Q: What does LDA (VWN) give for UPt2In (I4/mmm) (biaxial ε∥ = +3%, (001) plane)?
A: The density of states within about 0.4 eV of the Fermi level is 1.867 states/eV per atom and the largest spin moment on one atom is 1.402 μB.

Task: estimate the HSE06 result for Ag3Cd2AsO6 (C2/m) (+3.6% shear, axes [010] and [100]).
Answer: computed smallest direct gap 1.427 eV, energy relative to the unstrained cell 2.474 meV/atom and shear stress 1.558 GPa

Q: What does r2SCAN give for ordered Zr0.5Ti1.5Ge (Fmm2) (uniaxial [100] strain of +1.6%)?
A: The volume is 17 Å³/atom.

Q: What does PBEsol give for CuFeNi4 (Pmmm)?
A: The computed band gap is 0.0 eV.